Relaxed structures from a DFT study of Ir on Fe's site in Fe (Im-3m)

They can include metastable forms and reference structures, such as a clean host or a free molecule. Learned potentials proposed many of the starting structures, and made any amorphous part.

A periodic cell (Fe127Ir, net moment 285 μB), relaxed in RPBE:
128
Lattice="0 11.4422 0 11.4422 0 0 0 0 -11.4422" pbc="T T T"
Fe 4.295 1.432 -10.014
Fe 7.147 1.432 -10.014
Fe 1.459 1.459 -10.04
Fe 9.984 1.459 -10.04
Fe 1.432 4.295 -10.014
Fe 4.295 4.295 -10.015
Fe 7.147 4.295 -10.015
Fe 10.01 4.295 -10.014
Fe 1.432 7.147 -10.014
Fe 4.295 7.147 -10.015
Fe 7.147 7.147 -10.015
Fe 10.01 7.147 -10.014
Fe 1.459 9.984 -10.04
Fe 4.295 10.01 -10.014
Fe 7.147 10.01 -10.014
Fe 9.984 9.984 -10.04
Ir 0 0 -8.582
Fe 2.872 0 -8.582
Fe 5.721 0 -8.582
Fe 8.57 0 -8.582
Fe 0 2.872 -8.582
Fe 2.871 2.871 -8.582
Fe 5.721 2.864 -8.582
Fe 8.571 2.871 -8.582
Fe 0 5.721 -8.582
Fe 2.864 5.721 -8.582
Fe 5.721 5.721 -8.582
Fe 8.578 5.721 -8.582
Fe 0 8.57 -8.582
Fe 2.871 8.571 -8.582
Fe 5.721 8.578 -8.582
Fe 8.571 8.571 -8.582
Fe 4.295 1.432 -7.15
Fe 7.147 1.432 -7.15
Fe 1.459 1.459 -7.123
Fe 9.984 1.459 -7.123
Fe 1.432 4.295 -7.15
Fe 4.295 4.295 -7.149
Fe 7.147 4.295 -7.149
Fe 10.01 4.295 -7.15
Fe 1.432 7.147 -7.15
Fe 4.295 7.147 -7.149
Fe 7.147 7.147 -7.149
Fe 10.01 7.147 -7.15
Fe 1.459 9.984 -7.123
Fe 4.295 10.01 -7.15
Fe 7.147 10.01 -7.15
Fe 9.984 9.984 -7.123
Fe 0 0 -5.71
Fe 2.871 0 -5.711
Fe 5.721 0 -5.717
Fe 8.571 0 -5.711
Fe 0 2.871 -5.711
Fe 2.87 2.87 -5.712
Fe 5.721 2.864 -5.718
Fe 8.573 2.87 -5.712
Fe 0 5.721 -5.717
Fe 2.864 5.721 -5.718
Fe 5.721 5.721 -5.719
Fe 8.578 5.721 -5.718
Fe 0 8.571 -5.711
Fe 2.87 8.573 -5.712
Fe 5.721 8.578 -5.718
Fe 8.573 8.573 -5.712
Fe 1.432 1.432 -4.286
Fe 4.295 1.433 -4.286
Fe 7.147 1.433 -4.286
Fe 10.01 1.432 -4.286
Fe 1.433 4.295 -4.286
Fe 4.294 4.294 -4.287
Fe 7.148 4.294 -4.287
Fe 10.009 4.295 -4.286
Fe 1.433 7.147 -4.286
Fe 4.294 7.148 -4.287
Fe 7.148 7.148 -4.287
Fe 10.009 7.147 -4.286
Fe 1.432 10.01 -4.286
Fe 4.295 10.009 -4.286
Fe 7.147 10.009 -4.286
Fe 10.01 10.01 -4.286
Fe 0 0 -2.861
Fe 2.864 0 -2.861
Fe 5.721 0 -2.861
Fe 8.578 0 -2.861
Fe 0 2.864 -2.861
Fe 2.864 2.864 -2.861
Fe 5.721 2.863 -2.861
Fe 8.578 2.864 -2.861
Fe 0 5.721 -2.861
Fe 2.863 5.721 -2.861
Fe 5.721 5.721 -2.861
Fe 8.58 5.721 -2.861
Fe 0 8.578 -2.861
Fe 2.864 8.578 -2.861
Fe 5.721 8.58 -2.861
Fe 8.578 8.578 -2.861
Fe 1.432 1.432 -1.435
Fe 4.295 1.433 -1.435
Fe 7.147 1.433 -1.435
Fe 10.01 1.432 -1.435
Fe 1.433 4.295 -1.435
Fe 4.294 4.294 -1.434
Fe 7.148 4.294 -1.434
Fe 10.009 4.295 -1.435
Fe 1.433 7.147 -1.435
Fe 4.294 7.148 -1.434
Fe 7.148 7.148 -1.434
Fe 10.009 7.147 -1.435
Fe 1.432 10.01 -1.435
Fe 4.295 10.009 -1.435
Fe 7.147 10.009 -1.435
Fe 10.01 10.01 -1.435
Fe 0 0 -0.012
Fe 2.871 0 -0.01
Fe 5.721 0 -0.004
Fe 8.571 0 -0.01
Fe 0 2.871 -0.01
Fe 2.87 2.87 -0.009
Fe 5.721 2.864 -0.004
Fe 8.573 2.87 -0.009
Fe 0 5.721 -0.004
Fe 2.864 5.721 -0.004
Fe 5.721 5.721 -0.002
Fe 8.578 5.721 -0.004
Fe 0 8.571 -0.01
Fe 2.87 8.573 -0.009
Fe 5.721 8.578 -0.004
Fe 8.573 8.573 -0.009

A periodic cell (Fe127Ir, net moment 267.9 μB), relaxed in PBEsol:
128
Lattice="0 11.1466 0 11.1466 0 0 0 0 -11.1466" pbc="T T T"
Fe 1.426 1.426 -9.786
Fe 4.184 1.395 -9.755
Fe 6.962 1.395 -9.755
Fe 9.72 1.426 -9.786
Fe 1.395 4.184 -9.755
Fe 4.184 4.184 -9.755
Fe 6.962 4.184 -9.755
Fe 9.751 4.184 -9.755
Fe 1.395 6.962 -9.755
Fe 4.184 6.962 -9.755
Fe 6.962 6.962 -9.755
Fe 9.751 6.962 -9.755
Fe 1.426 9.72 -9.786
Fe 9.72 9.72 -9.786
Fe 4.184 9.751 -9.755
Fe 6.962 9.751 -9.755
Ir 0 0 -8.36
Fe 2.797 0 -8.36
Fe 5.573 0 -8.36
Fe 8.35 0 -8.36
Fe 0 2.797 -8.36
Fe 2.798 2.798 -8.36
Fe 5.573 2.789 -8.36
Fe 8.349 2.798 -8.36
Fe 0 5.573 -8.36
Fe 2.789 5.573 -8.36
Fe 5.573 5.573 -8.36
Fe 8.357 5.573 -8.36
Fe 0 8.35 -8.36
Fe 2.798 8.349 -8.36
Fe 8.349 8.349 -8.36
Fe 5.573 8.357 -8.36
Fe 4.184 1.395 -6.965
Fe 6.962 1.395 -6.965
Fe 1.395 4.184 -6.965
Fe 4.184 4.184 -6.964
Fe 6.962 4.184 -6.964
Fe 9.751 4.184 -6.965
Fe 1.395 6.962 -6.965
Fe 4.184 6.962 -6.964
Fe 6.962 6.962 -6.964
Fe 9.751 6.962 -6.965
Fe 4.184 9.751 -6.965
Fe 6.962 9.751 -6.965
Fe 1.426 1.426 -6.934
Fe 9.72 1.426 -6.934
Fe 1.426 9.72 -6.934
Fe 9.72 9.72 -6.934
Fe 0 0 -5.563
Fe 2.798 0 -5.562
Fe 5.573 0 -5.57
Fe 8.349 0 -5.562
Fe 0 2.798 -5.562
Fe 2.798 2.798 -5.562
Fe 5.573 2.79 -5.57
Fe 8.349 2.798 -5.562
Fe 0 5.573 -5.57
Fe 2.79 5.573 -5.57
Fe 5.573 5.573 -5.572
Fe 8.357 5.573 -5.57
Fe 0 8.349 -5.562
Fe 2.798 8.349 -5.562
Fe 8.349 8.349 -5.562
Fe 5.573 8.357 -5.57
Fe 1.395 1.395 -4.176
Fe 4.184 1.396 -4.176
Fe 6.962 1.396 -4.176
Fe 9.751 1.395 -4.176
Fe 1.396 4.184 -4.176
Fe 4.184 4.184 -4.176
Fe 6.962 4.184 -4.176
Fe 9.751 4.184 -4.176
Fe 1.396 6.962 -4.176
Fe 4.184 6.962 -4.176
Fe 6.962 6.962 -4.176
Fe 9.751 6.962 -4.176
Fe 1.395 9.751 -4.176
Fe 4.184 9.751 -4.176
Fe 6.962 9.751 -4.176
Fe 9.751 9.751 -4.176
Fe 0 0 -2.787
Fe 2.789 0 -2.787
Fe 5.573 0 -2.787
Fe 8.357 0 -2.787
Fe 0 2.789 -2.787
Fe 2.79 2.79 -2.787
Fe 5.573 2.787 -2.787
Fe 8.357 2.79 -2.787
Fe 0 5.573 -2.787
Fe 2.787 5.573 -2.787
Fe 5.573 5.573 -2.787
Fe 8.359 5.573 -2.787
Fe 0 8.357 -2.787
Fe 2.79 8.357 -2.787
Fe 5.573 8.359 -2.787
Fe 8.357 8.357 -2.787
Fe 1.395 1.395 -1.398
Fe 4.184 1.396 -1.397
Fe 6.962 1.396 -1.397
Fe 9.751 1.395 -1.398
Fe 1.396 4.184 -1.397
Fe 4.184 4.184 -1.398
Fe 6.962 4.184 -1.398
Fe 9.751 4.184 -1.397
Fe 1.396 6.962 -1.397
Fe 4.184 6.962 -1.398
Fe 6.962 6.962 -1.398
Fe 9.751 6.962 -1.397
Fe 1.395 9.751 -1.398
Fe 4.184 9.751 -1.397
Fe 6.962 9.751 -1.397
Fe 9.751 9.751 -1.398
Fe 0 0 -0.01
Fe 2.798 0 -0.011
Fe 5.573 0 -0.003
Fe 8.349 0 -0.011
Fe 0 2.798 -0.011
Fe 2.798 2.798 -0.011
Fe 5.573 2.79 -0.003
Fe 8.349 2.798 -0.011
Fe 0 5.573 -0.003
Fe 2.79 5.573 -0.003
Fe 5.573 5.573 -0.001
Fe 8.357 5.573 -0.003
Fe 0 8.349 -0.011
Fe 2.798 8.349 -0.011
Fe 8.349 8.349 -0.011
Fe 5.573 8.357 -0.003
